Calculated properties

SrWO₄ (strontium tungsten oxide) (space group No. 166) was studied in DFT-PBEsol, where its lowest optical phonon at the zone centre (negative if imaginary) equals -192.7 cm⁻¹, its mean electronic relative permittivity equals 7.219, its long-wavelength refractive index (mean over directions) equals 2.687 and its birefringence (extraordinary less ordinary index) equals -0.540. Experiment gives SrWO4 (scheelite, I41/a) a refractive index of 1.9157 (single crystal, at 435.8 nm, along c, minimum deviation prism).